Computed values

When perovskite-phase SrTiO₃ with La occupying 1 of the Sr sites and Al occupying 1 of the Ti sites in 4 formula units (lowest arrangement found, (111) film at 0% biaxial strain, space group P1) is calculated with DD-PBE0 on r2SCAN+rVV10 geometries (remark: not checked against measurements; for one orientation of the dopants), the theoretical VBM–CBM gap is 3.57 eV.
When the reaction Ru(dmbd)(CO)2* + H2 → Ru(dmbd)(CO)2(H2) (which leaves the surface) on amorphous TiO2 with 4.1 OH per nm², carrying the product of Ru(dmbd)(CO)3 → Ru(dmbd)(CO)2* + CO (1.46 nm² cell, gas at 10 Pa) is calculated with transition-state theory on optB88-vdW//r2SCAN+rVV10 (remark: not checked against measurements; one patch of a glass that a learned potential made), the activation energy for reaction out of the adsorbed state from the Arrhenius equation at 250 °C is 0.59 eV, the log10 of the surface reaction rate constant relative to the adsorbed state, k in s⁻¹, T = 250 °C is 7.2, the log10 of the reverse rate constant in s⁻¹ at 250 °C is 9.8, the Arrhenius activation energy for desorption of the gaseous product at 250 °C is 0.79 eV, the log10 of the first-order rate constant for desorption of the gaseous product in s⁻¹ at 250 °C is 10.3 and the decadic logarithm of the reaction probability per incident molecule at 250 °C is -5.0.
When tetrakis(dimethylamido)hafnium adsorbed on a full inhibitor layer of 2,2,6,6-tetramethyl-3,5-heptanedione (enol) (bound by Hthd → C11H19O2* + ½ H2; 1.3 per nm²) on bare tungsten(110) (1.48 nm² cell) is calculated with optB88-vdW//r2SCAN+rVV10 (remark: not checked against measurements), the E_ads of the molecule (negative = bound) is -1.08 eV.
When [MoCl₃(OH)(H₂O)₂]⁻(aq) (octahedral, quartet) is calculated with ωB97M-V/SMD//B3LYP-D4 with no outer waters, the intrinsic atomic orbital (IAO) charge of the Mo atom is 1.21 e, the mean IAO charge of the coordinated chlorine atoms is -0.64 e, the mean IAO charge of the aqua ligands is 0.15 e, the intrinsic atomic orbital (IAO) charge of the hydroxo ligand is -0.59 e, the q_IAO(most positive H) is 0.433 e and the Mo spin population is 2.81.
When Zn at the Σ11 (113)[11̄0] symmetric tilt grain boundary of fcc Cu (one solute atom per 0.85 nm²) is calculated with r2SCAN (remark: this method missed its lab check), the energy change on moving the solute from a substitutional site in bulk Cu to the most stable segregation site is -0.08 eV.
When a surface O atom (bonded to O and 3 Hf; 2.2 Å below the adsorbate-free surface's top heavy atom) beside reacted F2 (split into 2 × F (on Hf)) on bare monoclinic HfO2(-111) (coverage 0.76 per nm²) is calculated with HSE06 ΔSCF on r2SCAN+rVV10 geometries (remark: its lab check passed, but had no case like this; other products may be lower; less sure, as electrons probably drifted into a level that the hole pulls down), the O 1s XPS peak position on a binding-energy scale zeroed at the adsorbate-free surface's vacuum level and calibrated with one measured line is 538.08 eV and the O 1s core-level shift with respect to the substrate line is 2.59 eV.
We ran ωB97X-D3(BJ) on the transition state of the gas-phase abstraction Rh(acac)3 + OH → Rh(CH3C(O)CHC(CH2)O)(acac)2 + H2O (doublet path; acac: acetylacetonate) and found that its imaginary frequency ν‡ (absolute value) is 1311 cm^-1, its Σq_Hirshfeld (atoms of reactant 1) is 0.12 e and its spin density summed over the first reactant's atoms is 0.37.
When P42/nmc tetragonal Hf₀.₅Zr₀.₅O₂, Er on 6.25% of cation sites, compensating O vacancies on 1.56% of O sites (clamped to the polar phase's (001) plane at 0% biaxial strain, in its own lowest orientation, one quasi-random Hf15Zr15Er2O63 cell) is calculated with PBEsol (remark: the same calculation in r2SCAN+rVV10 missed its lab check; the tetragonal cell is distorted, and is tetragonal only on average; linear only in small fields), the mean static dielectric constant at fixed strain is 39.5, the static permittivity normal to the film at fixed strain, with its fourfold axis in the film's plane is 42.1, the smallest principal component of the clamped static dielectric tensor is 22.2, the second-largest principal static permittivity at constant strain is 38.7 and the largest eigenvalue of the static dielectric tensor at fixed strain is 57.6.